Computed values

Calculations on Ni11Pt2B12 (space group C2/m) with r2SCAN yield a magnetic moment per atom of 0.00 μ_B/atom.
Calculations on HgHfB (space group P-3m1) with r²SCAN+rVV10 yield a magnetic moment per atom of 0.00 μ_B/atom.
With r2SCAN, we obtain for InAcN2 (space group Pnma) a magnetic moment per atom of 0.00 μ_B/atom.
Calculations on Cd2ZrSiN4 (space group Pc) with r2SCAN yield a magnetic moment per atom of 0.00 μ_B/atom.
Calculations on Zn2Ru2Ti (space group I4/mmm) with r2SCAN yield a magnetic moment per atom of 0.00 μ_B/atom.
With r2SCAN, we obtain for InZrCo2 (space group Fm-3m) a magnetic moment per atom of 0.00 μ_B/atom.
With HSE06, we obtain for MgB2C2 (space group Pnnm) a magnetic moment per atom of 0.00 μ_B/atom.
With r2SCAN, we obtain for Al2Ru4Si (space group Pnma) a magnetic moment per atom of 0.00 μ_B/atom.
With r2SCAN, we obtain for LiGaVO4 (space group Imma) a magnetic moment per atom of 0.00 μ_B/atom.
With r2SCAN, we obtain for FeCaSiO5 (space group C2/c) a magnetic moment per atom of 0.00 μ_B/atom.
With HSE06+D3, we obtain for BaC2 (space group R-3m) a magnetic moment per atom of 0.00 μ_B/atom.
Calculations on ZrHf3C4 (space group Pm-3m) with r2SCAN yield a magnetic moment per atom of 0.00 μ_B/atom.